* 5-layer stack of InSe in AbbA BccB CaaC BccB CaaC stacking, site order: bottom to top, uppercase = anion: r2SCAN+rVV10 (remark: not checked against measurements) mean electrostatic potential at layer 5's atoms minus layer 4's (from the bottom) -16.3 mV, electron transfer upward from layer 4 to layer 5 0.45 ×10¹² cm⁻²
* a 5-layer stack of H-MoTe2 in AbA BcB AbA BcB CaC stacking, sites lettered from the bottom, anions in capitals: r2SCAN+rVV10 (remark: not checked against measurements) mean electrostatic potential at layer 5's atoms minus layer 4's (from the bottom) -57.7 mV, electron transfer upward from layer 4 to layer 5 1.64 ×10¹² cm⁻²